- Be15MoO16 [I-43m], without spin polarization: r²SCAN theoretical density 3.46 g/cm³, atomization energy per atom 6.02 eV per atom
- LaScIr [P4/nmm]: r²SCAN theoretical density 8.73 g/cm³, E_hull (compound itself excluded from the hull) 8 meV atom⁻¹, atomization energy per atom 5.79 eV per atom, density of states at the Fermi level 1.08 per eV per atom
- lithium aluminum oxide [I4_1/amd]: r²SCAN theoretical density 3.53 g/cm³, E_hull (compound itself excluded from the hull) 35 meV atom⁻¹, atomization energy per atom 5.65 eV per atom; vs lab value: density = 3.51 g/cm³ (δ)
- VSi2O6 [C2/c]: r2SCAN+U theoretical density 3.30 g/cm³, E_hull (compound itself excluded from the hull) 64 meV atom⁻¹
- Y4C5 [Pbam]: r²SCAN theoretical density 4.77 g/cm³, E_hull (compound itself excluded from the hull) 0 meV atom⁻¹, atomization energy per atom 6.53 eV per atom, density of states at the Fermi level 0.35 per eV per atom
- SrGa2Sb2O7 [R32]: r2SCAN+rVV10 theoretical density 4.83 g/cm³, E_hull (compound itself excluded from the hull) 53 meV atom⁻¹, atomization energy per atom 4.80 eV per atom
- Li2BaBi2 [I4/mmm]: HSEsol theoretical density 6.74 g/cm³, E_hull (compound itself excluded from the hull) 15 meV atom⁻¹
- calcium copper oxychloride [I4/mmm]: r2SCAN+rVV10 theoretical density 3.72 g/cm³, E_hull (compound itself excluded from the hull) -3 meV atom⁻¹, atomization energy per atom 4.82 eV per atom
- Sc4V23GaGe24 [C2]: r²SCAN theoretical density 6.69 g/cm³, E_hull (compound itself excluded from the hull) 18 meV atom⁻¹, atomization energy per atom 4.66 eV per atom, density of states at the Fermi level 0.31 per eV per atom
- Co3Pt5 [Cmmm]: r²SCAN theoretical density 17.07 g/cm³, E_hull (compound itself excluded from the hull) 18 meV atom⁻¹, atomization energy per atom 5.46 eV per atom, density of states at the Fermi level 0.62 per eV per atom
- Zr5PdSb3 [P6_3/mcm]: r²SCAN theoretical density 8.08 g/cm³, E_hull (compound itself excluded from the hull) -18 meV atom⁻¹, atomization energy per atom 5.30 eV per atom, density of states at the Fermi level 0.60 per eV per atom
- γ-gallium selenide [R3m]: r2SCAN+rVV10 theoretical density 5.02 g/cm³, E_hull (compound itself excluded from the hull) -91 meV atom⁻¹, atomization energy per atom 3.53 eV per atom; vs lab value: GaSe (hexagonal): density = 5.03 g/cm³ (300 K)